Within PBEsol, InAlPSb (space group P21/m) is found to have an electronic DOS in a window of about ±0.2 eV centered on the Fermi energy of 0.297 states/eV per atom.
Within LDA, the (001) surface of Ta2WC3 (space group I4/mmm) (13.2 Å film) is found to have a work function Φ of 4.24 eV.
Within vdW-DF-cx, a (001) surface slab of PtCu2 (t ≈ 11 Å, outermost Cu atoms replaced with Ag) is found to have a work function Φ of 5.24 eV.
Within LDA, a (100)-oriented Sr2NiO3Cl surface (space group P4/nmm) (3.8 Å slab) is found to have a magnetic moment of 0.17 μB/atom.